First-principles data

Q: What does r2SCAN shifted to the HSE06 gap give for TbSF (P4/nmm)?
A: The refractive index at 589 nm (E ⊥ c) is 2.50 and the c-axis refractive index at 589 nm is 2.26.

Q: What does r2SCAN shifted to the HSE06 gap give for Ag2Cr2SbS6 (C2/m)?
A: The n(589 nm, E ⊥ ab) is 2.98, the refractive index nb at 589 nm is 3.90 and the index of refraction for a-polarized light (589 nm) is 4.40.

Task: estimate the r2SCAN+U shifted to the HSE06 gap result for LaCo3O6 (C2/m).
Answer: n(589 nm, E ⊥ ab) 2.23, index of refraction for a-polarized light (589 nm) 2.33 and refractive index nb at 589 nm 2.33

Q: What does r2SCAN+U shifted to the HSE06 gap give for NaCeVF6 (P-31c)?
A: The refractive index at 589 nm (E ⊥ c) is 1.55 and the c-axis refractive index at 589 nm is 1.47.

Task: estimate the r2SCAN+rVV10 shifted to the HSE06 gap result for C7H11CuI2N2 (C2/m).
Answer: refractive index nb at 589 nm 1.81, RI (589 nm, ⊥ bc plane) 1.98 and c-axis refractive index at 589 nm 2.02

Task: estimate the r2SCAN+rVV10 shifted to the HSE06 gap result for KDySiSe4 (P21).
Answer: refractive index (589 nm, nearly ⊥ ab plane) 2.37, refractive index nb at 589 nm 2.45 and RI at 589 nm (vibration direction 4° from a) 2.51

Task: estimate the r2SCAN+rVV10 shifted to the HSE06 gap result for GdH2Cl (R-3m).
Answer: refractive index at 589 nm (E ⊥ c) 2.34 and c-axis refractive index at 589 nm 2.12

Q: What does r2SCAN+rVV10 shifted to the HSE06 gap give for Rb3CuBr5 (Ibam)?
A: The index of refraction for a-polarized light (589 nm) is 1.59, the refractive index nb at 589 nm is 1.77 and the c-axis refractive index at 589 nm is 1.83.

Task: estimate the r2SCAN shifted to the HSE06 gap result for Sm3RuO7 (Amm2).
Answer: index of refraction for a-polarized light (589 nm) 2.43, refractive index nb at 589 nm 2.43 and c-axis refractive index at 589 nm 2.40

Task: estimate the r2SCAN shifted to the HSE06 gap+SOC result for KNaTl2I4 (P2/m).
Answer: refractive index nb at 589 nm 2.20, RI at 589 nm (vibration direction 3° from a) 2.21 and refractive index (589 nm, nearly ⊥ ab plane) 2.24

Task: estimate the r2SCAN+rVV10 shifted to the HSE06 gap result for C10H10Br4 (P21/c).
Answer: refractive index at 15° from [001] at a wavelength of 589 nm 1.80, RI at 589 nm (vibration direction 28° from a) 1.92 and refractive index nb at 589 nm 2.12

Q: What does r2SCAN+rVV10 shifted to the HSE06 gap give for C10H8N2S2 (C2221)?
A: The index of refraction for a-polarized light (589 nm) is 2.05, the refractive index nb at 589 nm is 1.89 and the c-axis refractive index at 589 nm is 1.92.

Q: What does r2SCAN shifted to the HSE06 gap give for BiSbO4 (Cmcm)?
A: The index of refraction for a-polarized light (589 nm) is 2.20, the refractive index nb at 589 nm is 2.13 and the c-axis refractive index at 589 nm is 2.21.

Task: estimate the r2SCAN shifted to the HSE06 gap result for Y3Mg2VS8 (R-3m).
Answer: refractive index at 589 nm (E ⊥ c) 2.35 and c-axis refractive index at 589 nm 2.42

Q: What does r2SCAN+rVV10 shifted to the HSE06 gap give for C8H5MnO3 (P21/c)?
A: The refractive index at 46° from [001] at a wavelength of 589 nm is 1.84, the RI at 589 nm (vibration direction 17° from a) is 1.87 and the refractive index nb at 589 nm is 1.89.

Q: What does r2SCAN shifted to the HSE06 gap give for CaInGaO4 (Cmcm)?
A: The index of refraction for a-polarized light (589 nm) is 1.85, the refractive index nb at 589 nm is 1.92 and the c-axis refractive index at 589 nm is 1.94.

Q: What does r2SCAN+U shifted to the HSE06 gap give for CrAsO4 (Cmcm)?
A: The index of refraction for a-polarized light (589 nm) is 1.92, the refractive index nb at 589 nm is 2.00 and the c-axis refractive index at 589 nm is 2.00.

Q: What does r2SCAN shifted to the HSE06 gap give for SrAuTeO6 (C2)?
A: The refractive index at 19° from [001] at a wavelength of 589 nm is 2.29, the n(589 nm) at 14° from the b axis is 2.47 and the RI at 589 nm (vibration direction 12° from a) is 4.28.

Task: estimate the r2SCAN shifted to the HSE06 gap result for Li3Zn(CO3)(PO4) (P21).
Answer: refractive index nb at 589 nm 1.57, refractive index at 43° from [001] at a wavelength of 589 nm 1.63 and RI at 589 nm (vibration direction 44° from a) 1.64

Q: What does r2SCAN shifted to the HSE06 gap give for ZnGaAlS4 (I-4)?
A: The refractive index at 589 nm (E ⊥ c) is 2.34 and the c-axis refractive index at 589 nm is 2.35.

Q: What does r2SCAN+rVV10 shifted to the HSE06 gap give for Y3AsTe3 (P63/m)?
A: The refractive index at 589 nm (E ⊥ c) is 3.30 and the c-axis refractive index at 589 nm is 2.67.

Task: estimate the r2SCAN+rVV10 shifted to the HSE06 gap result for Ba3LaScS6 (R-3c).
Answer: refractive index at 589 nm (E ⊥ c) 2.42 and c-axis refractive index at 589 nm 2.56

Q: What does r2SCAN+rVV10 shifted to the HSE06 gap give for CsAuS3 (C2/c)?
A: The refractive index nb at 589 nm is 2.25, the refractive index at 5° from [001] at a wavelength of 589 nm is 2.31 and the refractive index nearly perpendicular to (100) at a wavelength of 589 nm is 2.63.

Task: estimate the r2SCAN shifted to the HSE06 gap result for CuScAs2O7 (C2).
Answer: RI at 589 nm (vibration direction 28° from a) 1.86, refractive index nb at 589 nm 2.02 and refractive index at 42° from [001] at a wavelength of 589 nm 2.08

Q: What does r2SCAN shifted to the HSE06 gap+SOC give for Rb3Tl3PbCl8 (R-3m)?
A: The refractive index at 589 nm (E ⊥ c) is 1.86 and the c-axis refractive index at 589 nm is 1.84.

Q: What does r2SCAN shifted to the HSE06 gap give for La5InS8 (I-4)?
A: The refractive index at 589 nm (E ⊥ c) is 3.47 and the c-axis refractive index at 589 nm is 3.20.

Task: estimate the r2SCAN+rVV10 shifted to the HSE06 gap result for BaZrSe3 (Pnma).
Answer: index of refraction for a-polarized light (589 nm) 3.59, refractive index nb at 589 nm 3.50 and c-axis refractive index at 589 nm 3.48

Q: What does r2SCAN shifted to the HSE06 gap+SOC give for AgMg2NpO6 (R3)?
A: The refractive index at 589 nm (E ⊥ c) is 2.41 and the c-axis refractive index at 589 nm is 2.96.

Q: What does r2SCAN+rVV10 shifted to the HSE06 gap give for AgInAl4Se8 (C2)?
A: The c-axis refractive index at 589 nm is 2.59, the refractive index nb at 589 nm is 2.61 and the index of refraction for a-polarized light (589 nm) is 2.63.

Q: What does r2SCAN+U shifted to the HSE06 gap give for TlCeNiF6 (P-31c)?
A: The refractive index at 589 nm (E ⊥ c) is 1.55 and the c-axis refractive index at 589 nm is 1.53.

Q: What does r2SCAN+rVV10 shifted to the HSE06 gap give for RbAgCeBr6 (P-31c)?
A: The refractive index at 589 nm (E ⊥ c) is 2.45 and the c-axis refractive index at 589 nm is 2.01.

Q: What does r2SCAN+rVV10 shifted to the HSE06 gap give for Cs2KLiSe2 (Ibam)?
A: The index of refraction for a-polarized light (589 nm) is 2.09, the refractive index nb at 589 nm is 2.08 and the c-axis refractive index at 589 nm is 2.07.